Computed values

Crystal	Space group	Case	Theory	Remark	Result
MoPdSi	Pnma, orthorhombic	-	HSE03	-	theoretical Eg 0.00 eV
Ba2BiKO5	Immm, orthorhombic	-0.5% biaxial strain in the (010) plane	DFT (LDA)	-	conduction-band effective mass 0.62 mₑ
AgLaNZr	Cmcm, orthorhombic	-	OFR2	doubtful: it includes the strain energy of another functional's geometry	heat of formation -1.06 eV/atom
AuGe2Sr	Cmcm, orthorhombic	+2% biaxial strain in the (001) plane, other dimensions held	DFT-r2SCAN	-	theoretical Eg 0.00 eV
HgVS2	Pmc21	spins ferromagnetic	rVV10	-	V/N 20.6 Å³ per atom
Mg10N4S3Se	P1, triclinic	-	DFT-r2SCAN	-	transverse wave speed cT in a polycrystalline solid 3.962 km/s; elastic-constant Debye temperature TD 531.4 K
Hf6Ta	I4/mmm, tetragonal	-	DFT-PBEsol	-	bulk elastic modulus 116 GPa
NaScTe2	R-3m	-	DFT-PBEsol	-	minimum optical phonon frequency ω_min at the Γ point (imaginary modes negative) 92.66 cm⁻¹
Al6CoCu2Ir	P3m1, trigonal	-	r2SCAN-L	-	electronic DOS in a window of about ±0.4 eV centered on the Fermi energy 0.279 states/eV per atom
C2GeN2Se2	P-1, triclinic	-	r2SCAN+rVV10	-	density 3.310 g/cm3; average distance from each atom to its closest neighbor 1.457 Å; lattice constant a 4.877 Å; b-axis length 5.651 Å; lattice constant c 10.64 Å; mean distance d_avg of the 2 nearest atoms from the Ge site 1.982 Å
HfO6S2	P-3m1, trigonal	-	rev-vdW-DF2	-	theoretical Eg 4.09 eV
HfO6SiZr	P3m1, trigonal	-	r2SCAN+rVV10	-	conduction-band effective mass 1.53 mₑ